First-principles data

1. AlGaO3 [R32], neutral H interstitial, 40-atom cell: PBEsol largest shift of a host atom 0.234 Å
2. hafnium orthosilicate(100) surface [I-4m2, No. 119], 5.6 Å film: PBE surface energy 0.69 J/m²
3. Y2ScInAlN5 [Imm2, No. 44]: LDA mean electron effective mass 0.32 electron masses
4. TiSi2 [Immm], (010) surface, 5.1 Å film: r2SCAN density of states at the Fermi level 0.743 states/eV per atom